First-principles data

DFT (PBEsol) gives BaCd2Ge2 (space group I4/mmm) a formation energy of -0.40 eV/atom.